First-principles data

AlInGa4Te3S3 in Cm by PBEsol+D3 -> calculated band gap E_g 1.13 eV
AlIrRuZr in F-43m, #216 by GGA-PBEsol -> minimum optical phonon frequency ω_min at the Γ point (imaginary modes negative) 189.2 cm^-1
B2 WMo by r2SCAN meta-GGA -> D(E) averaged from about 0.4 eV below to about 0.4 eV above E_F 0.480 states/eV per atom, shear modulus (VRH average) 144.7 GPa, isotropic Young's modulus in the Voigt–Reuss–Hill (VRH) scheme 373.4 GPa, ΔH_mix from the Im-3m end members Mo and W -8.995 meV per atom, Voigt-Reuss-Hill Poisson ratio ν_VRH 0.290, aggregate compressional wave velocity V_P 5.764 km s⁻¹
Ga5Al3As6Sb2 in Pm, neutral Ga vacancy (site 2 of 5), 32-atom cell by HSE06 hybrid DFT -> calculated largest energy gap near the Fermi level 0.940 eV, calculated HOMO-LUMO gap 0.000 eV
Al2Th2C3(010) slab in Pnnm, #58, slab thickness = 17.3 Å by optB86b-vdW -> D(E) averaged from about 0.2 eV below to about 0.2 eV above E_F 0.251 states/eV per atom
SrPbZn2O2S2 in P3m1 by r²SCAN+rVV10 -> atomic volume 19.1 Å3/atom
HgCd2Te3 in P-4m2, #115, neutral vacant Te site (Va_{Te}) (site 2 of 3), relative to the pure elements, supercell of 24 atoms by HSE06 hybrid DFT (remark: doubtful: it includes the strain energy of another functional's geometry) -> energy of formation 1.76 eV
CuPt3Y2Ge4 in C222, #21 by r2SCAN meta-GGA -> D(E) averaged from about 0.4 eV below to about 0.4 eV above E_F 0.395 states/eV per atom